{"compound": "RhPt2Sn4", "space_group": "R-3m", "system": "(0001) surface, slab: large", "method": "learned potential, on a structure that it relaxed and DFT didn't", "MLIP adsorption energy of OH at the MLIP-relaxed geometry, without DFT relaxation [eV]": -0.03, "MLIP adsorption energy of OOH at the MLIP-relaxed geometry, without DFT relaxation [eV]": 3.58, "E_ads(OH) − E_ads(OOH) (MLIP energies, MLIP-relaxed geometry, no DFT relaxation) [eV]": -3.61}
{"compound": "ZnNi3O4(100) slab", "space_group": "I4/mmm, tetragonal", "system": "slab: large", "method": "learned potential, on a structure that it relaxed and DFT didn't", "MLIP adsorption energy of OH at the MLIP-relaxed geometry, without DFT relaxation [eV]": 1.66}
{"compound": "tetragonal EuTiO3(100) slab", "method": "learned potential, on a structure that it relaxed and DFT didn't", "MLIP adsorption energy of OH at the MLIP-relaxed geometry, without DFT relaxation [eV]": -1.02}
{"compound": "Ni3CoTe8(0001) slab", "space_group": "P-3m1, trigonal", "system": "slab: large", "method": "learned potential, on a structure that it relaxed and DFT didn't", "MLIP adsorption energy of OH at the MLIP-relaxed geometry, without DFT relaxation [eV]": 1.04, "MLIP adsorption energy of OOH at the MLIP-relaxed geometry, without DFT relaxation [eV]": 4.59, "E_ads(OH) − E_ads(OOH) (MLIP energies, MLIP-relaxed geometry, no DFT relaxation) [eV]": -3.55}
{"compound": "Zr2TiPb2C2(0001) slab", "space_group": "R-3m, rhombohedral", "system": "slab: large", "method": "learned potential, on a structure that it relaxed and DFT didn't", "MLIP adsorption energy of OH at the MLIP-relaxed geometry, without DFT relaxation [eV]": 0.83}
{"compound": "Pt5Te8(0001) slab", "space_group": "P-3m1, trigonal", "system": "slab: large", "method": "learned potential, on a structure that it relaxed and DFT didn't", "MLIP adsorption energy of OH at the MLIP-relaxed geometry, without DFT relaxation [eV]": 0.51, "MLIP adsorption energy of OOH at the MLIP-relaxed geometry, without DFT relaxation [eV]": 3.91, "MLIP adsorption energy of NH3 at the MLIP-relaxed geometry, without DFT relaxation [eV]": -1.15}
{"compound": "Bi3SnTa3WO16(100) slab", "space_group": "P-1, triclinic", "system": "slab: large", "method": "learned potential, on a structure that it relaxed and DFT didn't", "MLIP adsorption energy of OH at the MLIP-relaxed geometry, without DFT relaxation [eV]": 1.31}